formula & space group & case & method & remark & ΔH$_f$ [eV atom⁻¹] \\
\hline
Ca$_4$LaLuGe$_2$N$_2$ & P4/mmm & superlattice with 1/1 periodicity & HSE06 hybrid DFT & doubtful: it includes the strain energy of another functional's geometry & -0.98 \\